Calculated properties

Within r2SCAN+rVV10, TlAsO4 [I41/amd] is found to have a net spin moment of 0.00 Bohr magnetons per atom.
Within r2SCAN+rVV10, the (1 1 -1) surface of PbMgI4 [P2/m, #10] is found to have a surface energy γ of 0.22 J m-2.
Within the single-layer tool (HSE06, on r2SCAN+rVV10's structure), InGa2Te3 [C2/m, #12] is found to have a HSE06 band gap of the free-standing monolayer of 2.02 eV.
The (1 0 3) surface of HfTe [I41md, #109] was studied in r2SCAN+rVV10, where its surface energy γ equals 1.37 J m-2.